We ran N12 on a neutral Pt-on-Ir antisite in BaPtIrGe2 (I-4m2) (25-atom cell, from the pure elements) (remark: doubtful: it includes the strain energy of another functional's geometry) and found that its defect formation enthalpy ΔHf is -0.07 eV.
We ran r2SCAN on a neutral Zn vacancy in V2Co2Zn (P4/mbm) (30-atom supercell, elemental reference states) and found that its defect formation enthalpy ΔHf is 2.19 eV.
When a neutral O interstitial in Zn4S3Te (Cm) (32-atom cell, from the pure elements) is calculated with PBEsol, the defect formation enthalpy ΔHf is -0.35 eV.
When a neutral S vacancy (site 5 of 10) in Nb4MoS10 (R3m) (45-atom supercell, elemental reference states) is calculated with HSE06+D3(BJ) (remark: doubtful: it includes the strain energy of another functional's geometry), the defect formation enthalpy ΔHf is 2.74 eV.
We ran SCAN+rVV10 on neutral antisite Ca on the Pt sublattice (4-fold site) in Ca2RhPt3Si4 (P-4m2) (40-atom supercell, elemental reference states) (remark: doubtful: it includes the strain energy of another functional's geometry) and found that its defect formation enthalpy ΔHf is 3.73 eV.
We ran rVV10 on a neutral Te vacancy (site 1 of 6) in ScSb5Se3Te6 (P1) (30-atom supercell, elemental reference states) and found that its defect formation enthalpy ΔHf is 1.55 eV.
When a neutral Ni-on-Ti antisite in HfTi3Ni4Si4 (P-43m) (24-atom cell, from the pure elements) is calculated with vdW-DF-C09 (remark: doubtful: it includes the strain energy of another functional's geometry), the defect formation enthalpy ΔHf is 3.88 eV.
When neutral antisite Mg on the Cd sublattice (site 1 of 3) in MgCd5Te6 (P-4m2) (24-atom supercell, elemental reference states) is calculated with PBEsol, the defect formation enthalpy ΔHf is -0.88 eV.
When neutral antisite Sb on the Ga sublattice (site 2 of 6) in Ga6AlAsSb6 (R3m) (42-atom supercell, elemental reference states) is calculated with r2SCAN, the defect formation enthalpy ΔHf is 2.14 eV.
We ran HSE06 on neutral antisite Cu on the Zr sublattice in ZrTiMoCu (F-43m) (32-atom supercell, elemental reference states) (remark: doubtful: it includes the strain energy of another functional's geometry) and found that its defect formation enthalpy ΔHf is 1.30 eV.
We ran OFR2 on a neutral N interstitial in NbMoN2 (Pmma) (32-atom supercell, elemental reference states) (remark: doubtful: it includes the strain energy of another functional's geometry) and found that its defect formation enthalpy ΔHf is 2.35 eV.
We ran PET-OMat-S (machine-learned potential) on a neutral Sr vacancy in Sr2OsH6 (Fm-3m) (72-atom supercell, elemental reference states) and found that its defect formation enthalpy ΔHf is 2.82 eV.